- tetragonal Ti2HfBi (No. 123): r2SCAN formation energy per atom -0.13 eV per atom
- 1T-ZrTe2 (P-3m1), +4.5% uniaxial strain along [1-100]: r2SCAN+D3(BJ) mean ε_trans -0.911 %
- Sr2Ag2AsPO8 (Amm2): DD-RSH-CAM computed minimum vertical band gap 6.247 eV
- Cd2Br3Cl3 (C2), at 0.5 GPa: DSH computed Eg 5.16 eV
- HfTiN2O (I4mm): r2SCAN volume 15.7 Å³/atom
- orthorhombic InGa2Al3P6 (No. 25), on the lattice of InGa2Al3As6: HSE06 computed Eg 2.00 eV
- tetragonal Sc2ZrAg3 (No. 123): PBEsol volume 19.3 Å³/atom
- hexagonal Ca2PdAuP2 (No. 187): r2SCAN ρ(300 K) 15.8 μΩ cm